BaAu2BAs (space group No. 107) was studied in PBEsol (remark: without LO-TO splitting), where its top optical phonon equals 667 cm-1.
RhAl3 (space group No. 129) was studied in PBEsol (remark: without LO-TO splitting), where its top optical phonon equals 360 cm-1.
Within PET-MAD-S 1.6 (machine-learned potential), Ta2NbAsP2 (space group No. 38) is found to have a shear modulus (Hill average) of 110.8 GPa, a Young's modulus (Hill average) of 273.1 GPa, a Poisson's ratio (Hill average) of 0.232, a longitudinal speed of sound in a polycrystal of 5.635 km/s, a transverse speed of sound in a polycrystal of 3.327 km/s and an elastic Debye temperature of 432.3 K.
Within MACE-MPA-0 (machine-learned potential), ordered Cd0.5Zn0.5Te (space group No. 25) (remark: without LO-TO splitting) is found to have a top optical phonon of 173 cm-1.